Calculated properties

When ScZr2Al (I4/mmm) is calculated with DFT (r2SCAN), the real permittivity ε′ at 633 nm is -3.3 and the imaginary part of the relative permittivity at 633 nm is 26.
When tetragonal ScNb$_{4}$Ru$_{5}$ (P4/mmm, tetragonal) is calculated with DFT (r2SCAN), the real permittivity ε′ at 633 nm is 13 and the imaginary part of the relative permittivity at 633 nm is 24.
When Sc2Zn7 (Cmcm) is calculated with DFT (r2SCAN), the real permittivity ε′ at 633 nm is -5.3 and the imaginary part of the relative permittivity at 633 nm is 26.
When cubic YScIrAg (F$\bar{4}$3m, cubic) is calculated with DFT (r2SCAN), the real permittivity ε′ at 633 nm is -0.60 and the imaginary part of the relative permittivity at 633 nm is 13.
We ran DFT (r2SCAN) on monoclinic Pd$_{6}$Cu$_{2}$Sb (C2/m, monoclinic) and found that its real permittivity ε′ at 633 nm is -9.9 and its imaginary part of the relative permittivity at 633 nm is 16.
When hexagonal Ba$_{2}$Pd (P6$_{3}$mc, hexagonal) is calculated with r2SCAN+rVV10, the real permittivity ε′ at 633 nm is -0.98 and the imaginary part of the relative permittivity at 633 nm is 10.
We ran DFT (r2SCAN) on PtGaGe (F-43m) and found that its real permittivity ε′ at 633 nm is -6.3 and its imaginary part of the relative permittivity at 633 nm is 16.
We ran DFT (r2SCAN) on tetragonal NbMo$_{3}$ (P4/mmm, tetragonal) and found that its real permittivity ε′ at 633 nm is -2.6 and its imaginary part of the relative permittivity at 633 nm is 29.
When Ca3Pd2P4 (C2/m) is calculated with DFT (r2SCAN), the real permittivity ε′ at 633 nm is 7.1 and the imaginary part of the relative permittivity at 633 nm is 8.3.
When cubic Ba$_{2}$CeFeO$_{6}$ (Fm$\bar{3}$m, cubic) is calculated with r2SCAN+U, the real permittivity ε′ at 633 nm is 4.8 and the imaginary part of the relative permittivity at 633 nm is 0.57.
We ran DFT (r2SCAN) on tetragonal Pd$_{5}$AuAl (P4/mmm, tetragonal) and found that its real permittivity ε′ at 633 nm is -6.0 and its imaginary part of the relative permittivity at 633 nm is 17.
When orthorhombic ReFeP (Pnma, orthorhombic) is calculated with DFT (r2SCAN), the real permittivity ε′ at 633 nm is 9.7 and the imaginary part of the relative permittivity at 633 nm is 38.
When ScZr2Rh (P4mm) is calculated with DFT (r2SCAN), the real permittivity ε′ at 633 nm is -4.1 and the imaginary part of the relative permittivity at 633 nm is 21.
We ran DFT (r2SCAN) on CaRhGeSi2 (I4mm) and found that its real permittivity ε′ at 633 nm is -7.2 and its imaginary part of the relative permittivity at 633 nm is 14.
We ran DFT (r2SCAN) on La6In5Bi (Immm) and found that its real permittivity ε′ at 633 nm is -5.2 and its imaginary part of the relative permittivity at 633 nm is 24.
When SrLaNi₂Sb₂ (P-3m1) is calculated with DFT (r2SCAN), the real permittivity ε′ at 633 nm is -0.35 and the imaginary part of the relative permittivity at 633 nm is 11.
When BaLaAu2Sn2 (P-3m1) is calculated with DFT (r2SCAN), the real permittivity ε′ at 633 nm is -2.8 and the imaginary part of the relative permittivity at 633 nm is 11.
We ran r2SCAN+rVV10 on 1T-CrTe2 (P-3m1) and found that its real permittivity ε′ at 633 nm is 5.1 and its imaginary part of the relative permittivity at 633 nm is 7.4.
When orthorhombic BaPd$_{3}$Bi (Imma, orthorhombic) is calculated with r2SCAN+rVV10, the real permittivity ε′ at 633 nm is -0.17 and the imaginary part of the relative permittivity at 633 nm is 15.
We ran DFT (r2SCAN) on orthorhombic Ni$_{5}$CuGa$_{6}$ (Cmmm, orthorhombic) and found that its real permittivity ε′ at 633 nm is 3.2 and its imaginary part of the relative permittivity at 633 nm is 14.
When orthorhombic Ca$_{3}$Pt$_{3}$Ga$_{8}$ (Immm, orthorhombic) is calculated with DFT (r2SCAN), the real permittivity ε′ at 633 nm is 1.5 and the imaginary part of the relative permittivity at 633 nm is 24.
When tetragonal ordered InTe$_{0.5}$Se$_{0.5}$ (I4$_{1}$/amd, tetragonal) is calculated with r2SCAN+rVV10, the real permittivity ε′ at 633 nm is 4.9 and the imaginary part of the relative permittivity at 633 nm is 2.2.
We ran DFT (r2SCAN) on hexagonal Zr$_{5}$Sb$_{3}$S (P6$_{3}$/mcm, hexagonal) and found that its real permittivity ε′ at 633 nm is -4.9 and its imaginary part of the relative permittivity at 633 nm is 18.
We ran DFT (r2SCAN) on orthorhombic YPdSn$_{3}$ (Cmmm, orthorhombic) and found that its real permittivity ε′ at 633 nm is 0.81 and its imaginary part of the relative permittivity at 633 nm is 25.